a free-standing (101) film of 6 cation layers cut from tetragonal (P42/nmc) HfO2, indexed on a 3.6 × 3.6 × 5.2 Å cell, bare, doped with 2 Y for Hf and 1 O vacancy per 45 Å² cell, dopants in the second cation layer
functional: PBEsol on r2SCAN+rVV10 geometries
remark: the same calculation in r2SCAN+rVV10 missed its lab check; the doped film is only metastable; the doped film is only metastable with the dopants in the middle
segregation energy relative to the middle of the film (negative = favorable): -0.469 eV per Y